Calculations on monoclinic LuHS2 (P2_1/m, #11) with an optimally tuned hybrid (PBE-based) yield an optimally tuned short-range exact-exchange fraction of 28.5 % and a spatial spread of the Wannier orbital on which the hybrid functional is tuned of 2.20 Å².
With an optimally tuned hybrid (PBE-based), we obtain for rhombohedral SnBr3 (R-3, #148) an optimally tuned short-range exact-exchange fraction of 37.3 % and a spatial spread of the Wannier orbital on which the hybrid functional is tuned of 1.67 Å².
With an optimally tuned hybrid (PBE-based), we obtain for cubic MoSBr (F-43m, #216) an optimally tuned short-range exact-exchange fraction of 14.2 % and a spatial spread of the Wannier orbital on which the hybrid functional is tuned of 6.62 Å².
Calculations on orthorhombic TaO2Cl (Cmcm, #63) with an optimally tuned hybrid (PBE-based) yield an optimally tuned short-range exact-exchange fraction of 44.0 % and a spatial spread of the Wannier orbital on which the hybrid functional is tuned of 1.40 Å².
Calculations on rhombohedral NaTl2O2F3 (R-3m, #166) with an optimally tuned hybrid (PBE-based) yield an optimally tuned short-range exact-exchange fraction of 19.9 % and a spatial spread of the Wannier orbital on which the hybrid functional is tuned of 1.04 Å².
Calculations on orthorhombic MgSnP2 (Pna2_1, #33) with an optimally tuned hybrid (PBE-based) yield an optimally tuned short-range exact-exchange fraction of 23.1 % and a spatial spread of the Wannier orbital on which the hybrid functional is tuned of 2.82 Å².
Calculations on orthorhombic CsLa2CuS4 (Cmcm, #63) with an optimally tuned hybrid (PBE-based) yield an optimally tuned short-range exact-exchange fraction of 33.5 % and a spatial spread of the Wannier orbital on which the hybrid functional is tuned of 2.50 Å².
With an optimally tuned hybrid (PBE-based), we obtain for monoclinic LiInS2 (Cm, #8) an optimally tuned short-range exact-exchange fraction of 38.7 % and a spatial spread of the Wannier orbital on which the hybrid functional is tuned of 1.90 Å².